Calculated properties

We ran r²SCAN on an Mo atom inserted into amorphous TiO2 (q = +5, ensemble mean over amorphous models, lowest-energy site in each) (remark: this method missed its lab check; a learned potential made the glass) and found that its shortest Mo–X distance (X = any atom) is 1.80 Å.

When an In atom (bonded to 5 O and 1 H; to 5 O without the defect; 1.91 Å from the defect) at interstitial H (charge -1; as H on metal; nearest metals Zn at 1.7 Å, In at 1.9 Å, Zn at 2.8 Å, Zn at 2.9 Å and Zn at 3.2 Å) in amorphous multicomponent oxide with In, Ga and Zn cations in a mole ratio of 1:3:6 is calculated with r²SCAN (remark: such values missed their lab check, which had only other elements; a learned potential made the glass; usually not the lowest form at this charge), the ¹¹⁵In quadrupolar coupling constant C_Q is 182 MHz and the asymmetry parameter of the nuclear quadrupole interaction is 0.29.

We ran RPBE on interstitial O at the asymmetric 77° grain boundary (9 -5 -4 -3)/(-3 8 -5 -7) in hcp Ru (site ranked 35 of 116 from the most stable by a learned potential, 1.09 solute atoms per nm²) (remark: not checked against measurements; the solute changed the boundary's structure; it moved off that site as it relaxed) and found that its energy change on moving the solute from its most stable site in bulk Ru to this site (negative if bound) is -1.30 eV.

When the gas-phase ion-pair formation e⁻ + SO2Cl → SOCl⁺ + O⁻ + e⁻ is calculated with r2SCAN-D4//ωB97X-D3(BJ) (remark: not checked against measurements), the thermochemical threshold at 0 K is 11.96 eV.

When the gas-phase reaction HfCl4 + B(OH)(OSiH3)2 → Hf(OB(OSiH3)2)Cl3 + HCl (second reactant: a molecular model of boron's hydroxyl; surface modeled: silica) is calculated with ωB97X-D3(BJ), the Hf–Cl interatomic distance for the bond that reacts in the first reactant is 2.31 Å, the MBO of the reacting Hf–Cl bond in reactant 1 is 1.17, the atomic charge of Hf in the first reactant from Hirshfeld population analysis is 0.66 e, the length of the hydrogen–oxygen bond that reacts in the second reactant is 0.96 Å and the H–O Mayer bond order in the second reactant (reacting bond) is 0.91.

When one HCl molecule in a-SiC:H with 42 at.% H (modeled as Si40C44H60) (bottleneck geometry for a single cell: centre to nearest atom of the empty glass 1.82 Å, shortest guest–glass separation H···H 1.23 Å) is calculated with r2SCAN+rVV10 (remark: not checked against measurements; the glass is a bond-switching model; for the intact gas, which may also react with the glass; a lower path may be missing), the bottleneck energy of the easiest permeation path through the glass, relative to the permeant in vacuum is 1.16 eV, the diffusion activation energy E_D (maximum along the most favourable pathway through the glass, measured from the most stable site) is 1.47 eV and the zero-point energy correction to the permeation barrier is 0.06 eV.

We ran rev-vdW-DF2//r2SCAN+rVV10 on the reaction Cu* + 2 HCl(g) + 2 PMe3(g) → CuCl2(PMe3)2(g) + H2(g) at the added Cu atom (originally bonded to 3 Cu) on Cu(111) with one atom added on the surface (1.37 nm² supercell) (remark: not checked against measurements) and found that its overall reaction energy per removed atom is -2.14 eV.

We ran r²SCAN on a Ga atom (bonded to 4 O at 1.80 to 1.89 Å) (the higher in coupling of 2 such) in amorphous Ga-Zn oxide (Ga:Zn = 5:1) (defect-free, quenched sample 2) (remark: such values missed their lab check; a learned potential made the glass) and found that its quadrupole interaction constant C_Q of the ⁷¹Ga nucleus is -14.9 MHz and its asymmetry parameter of the nuclear quadrupole interaction is 0.53.

When the first intermediate in the aqueous cleavage of the Si-N bond of Si(OH)3-NHBH2 (a cluster model of SiBN) by HF with H3O⁺ (3 further explicit waters, etchant at 1 mol/L, its parts already together, associative path; at this point: adduct) is calculated with ωB97M-V/SMD//B3LYP-D4, the Wiberg bond order (WBO) of the silicon–nitrogen bond to the leaving group is 0.68, the IAO partial charge of the central Si is 1.91 e, the IAO charge q(N) of the leaving atom is -0.96 e and the new-bond Si–F Wiberg index is 0.53.

We ran GGA-PBEsol on the Σ9 (114)[1-10] symmetric tilt grain boundary in bcc Fe (remark: the same calculation in r2SCAN missed its lab check) and found that its E_GB is 1.666 J/m².

When scission of surface-bound CCCC into surface-bound CCC and a carbon adatom on the Al/Ni termination of NiAl(110) is calculated with harmonic transition-state theory on r2SCAN+rVV10//rev-vdW-DF2 (remark: the same calculation in rev-vdW-DF2 missed its lab check on barriers), the log₁₀ of the forward rate constant k_f (s⁻¹) at 200 °C is -2.8, the log₁₀ of the forward rate constant k_f (s⁻¹) at 300 °C is -0.1, the log₁₀ of the forward rate constant k_f (s⁻¹) at 400 °C is 1.7 and the log10(k_rev/s⁻¹) at 300 °C, per site at unit coverages is -0.4.

When an In atom (bonded to 5 O at 1.98 to 2.43 Å; 3.3 Å from the defect's centre; 0.7 Å into the amorphous SiO2 from the interface) at an O vacancy (charge 0; 1.3 Å into the amorphous InGaZnO4 from the interface) in a stack of amorphous SiO2 on amorphous InGaZnO4 is calculated with r2SCAN ΔSCF on HSE06 geometries (remark: atoms' shifts narrowly missed their lab check; one small model of the interface; includes a wider rearrangement of the stack), the In 3d core-level shift (CLS) referenced to the same atom in the defect-free cell is 0.50 eV.

We ran r²SCAN on Ta (space group Im-3m) (in tension along [111], other stresses relaxed) (remark: the structure may change to another form before the highest stress) and found that its ΔV/V_0 at 9.4% tensile strain is 2.6 %, its ΔV/V_0 at 10% tensile strain is 2.7 %, its ΔV/V_0 at 12.5% tensile strain is 3.4 %, its ΔV/V_0 at 15% tensile strain is 4.4 %, its ΔV/V_0 at 17.5% tensile strain is 5.5 % and its ΔV/V_0 at 20% tensile strain is 6.7 %.

When an O atom (bonded to 2 In, 1 Ga and 1 Zn; 2.94 Å from the defect) at interstitial H (charge -1; as H on metal; nearest metals Zn at 1.7 Å, In at 2.1 Å, Zn at 2.3 Å, Ga at 2.6 Å and In at 3.2 Å) in amorphous In-Ga-Zn oxide (In:Ga:Zn = 1:1:2) is calculated with r²SCAN (remark: not checked against measurements; a learned potential made the glass; usually not the lowest form at this charge; without the cell's charged background, about 0.2 eV higher per unit of positive charge; with the core hole its sign may differ), the initial-state contribution to the O 1s binding energy shift from the average over O atoms in the defect-free film is -0.09 eV and the initial-state oxygen 1s core-electron binding energy minus that of the same atom without the defect is -0.19 eV.

We ran RPBE + defect scattering theory on a Zr monovacancy (V_Zr) in cubic Zr3Al (space group Pm-3m) (remark: not checked against measurements) and found that its residual resistivity increase per at.% of defects, dilute limit is 29.3 μΩ cm per at.%.

When rutile TiO2 ((110) film clamped to the lattice of WO2, space group Imma, the ideal rutile cell's axes a ≤ b) is calculated with PBEsol on r2SCAN+rVV10 geometries (remark: not checked against measurements), the site-averaged aa component of the Ti Born effective charge tensor is 5.32 e, the mean titanium dynamical effective charge along the b axis is 5.32 e, the mean Z*_cc(Ti) is 7.28 e, the site-averaged aa component of the O Born effective charge tensor is -2.66 e, the mean oxygen dynamical effective charge along the b axis is -2.66 e and the mean Z*_cc(O) is -3.64 e.

We ran r2SCAN+rVV10 on rescaled PBEsol geometries on the solute Ag on the (111) surface of cubic Ni (space group Fm-3m) (stepped (557) surface, no reconstruction, close-packed A steps, one topmost-layer Ni in the middle of the 12.0 Å wide terrace replaced by Ag every 7.3 Å along the step direction) and found that its magnetic moment on the Ag atom is 0.0 μ_B.

We ran GGA-PBEsol on wurtzite-structure GaN with 16.7% of its cation sites occupied by In (zero stress, one Ga40In8N48 special quasirandom structure (SQS)) (remark: not checked against measurements) and found that its longitudinal acoustic velocity along c (open circuit) is 7.45 km s⁻¹.

When Ge on Hf's site in HfSiO4 (space group I41/amd) (charge -1, spin 1/2, about C2v symmetry, nucleus: O with 1 Si at 1.60 Å and 1 Hf at 2.01 Å, 2.64 Å from the atom with the most spin, mean of 2 alike) is calculated with PBEsol on HSE06 geometries (remark: this charge is never the stable one), the isotropic hyperfine parameter a for ¹⁷O is -6.86 MHz, the A_dip(¹⁷O) (A∥ = A_iso + 2A_dip) is -4.32 MHz, the ¹⁷O NQCC is -3.07 MHz and the spin-up minus spin-down electron count in the atom's Voronoi cell is 0.031 electrons.

When the reaction GeH4(g) + Cl* → H* + GeH3Cl(g) (exchange with a surface group; the two bonds swap partners) at a surface Si atom on Si(001)-(2×1):Cl with a single C atom directly beneath the reaction site (2.36 nm² supercell) is calculated with transition-state theory on r2SCAN+rVV10 (remark: not checked against measurements), the log10 of the reaction rate per free site in s⁻¹ from the gas at 1 Torr and 400 °C is -8.6, the log10 of the reaction rate per free site in s⁻¹ from the gas at 1 Torr and 600 °C is -5.9, the log10 of the reaction rate per free site in s⁻¹ from the gas at 1 Torr and 800 °C is -4.2 and the log10 of the reaction rate per free site in s⁻¹ from the gas at 1 Torr and 1000 °C is -3.1.

We ran HSE06 (relaxed in HSE06) on substitutional N at the O site in low-density amorphous InGaZnO4 (ρ = 5.24 g/cm³) (O site with d(O–Zn) = 2.00 Å and d(O–In) = 2.04, 2.05 Å in the defect-free cell) (remark: a learned potential made the glass; not checked against measurements, and a related check on crystals missed; one site in one model) and found that its reaction energy E_r for occupying the vacant O site from ½N2 (charge state going from 0 to -1, electron chemical potential at the CBM, negative if downhill) is 0.88 eV and its reaction energy E_r for occupying the vacant O site from ½N2 (charge state going from +2 to -1, electron chemical potential at the CBM, negative if downhill) is 0.55 eV.

We ran r²SCAN on hexagonal ZnO (space group P6_3mc) (wurtzite, uniaxial tension along [10-10], all other stress components relaxed) (remark: not checked against measurements) and found that its engineering strain corresponding to the ideal tensile strength is 14.5 %.

When an S atom (bonded to 3 O and C) of gaseous methanesulfonic acid (MeSO3H) (single molecule in vacuum) is calculated with RPBE ΔSCF on r2SCAN+rVV10 geometries, the S 2p3/2 binding energy (referenced to the vacuum level, calibrated to one measured line) is 174.53 eV and the S 2p3/2 binding energy shift relative to S bonded to 2 H in gas-phase H2S is 4.33 eV.

We ran r2SCAN+rVV10 on Si2Cl6 adsorbed on a full inhibitor layer of (dimethylamino)trimethylsilane (bound by SiMe3(NMe2) + H* → SiC3H9* + C2H7N; 0.7 per nm²) on methylated amorphous SiO2 with 2.8 Si-CH3/nm² and 1.4 OH/nm² (model of SiOCH) (surface cell area 1.45 nm²) (remark: one patch of a glass that a learned potential made; the slab may have a lower form) and found that its nearest-neighbor distance from the molecule's Cl to surface H is 2.78 Å, its height of the precursor's Si relative to the undisturbed layer's topmost non-H atom is 1.1 Å and its Bader charge of the adsorbate is 0.01 e.